{"formula": "Li7O2I3", "sg": "I4/mmm, tetragonal", "xc": "DFT-PBEsol", "elastic constant C33 [GPa]": 26.64, "elastic constant C44 [GPa]": 20.42, "Poisson's ratio (Hill average)": 0.202, "longitudinal speed of sound in a polycrystal [km/s]": 3.680, "transverse speed of sound in a polycrystal [km/s]": 2.250, "elastic Debye temperature [K]": 292.2}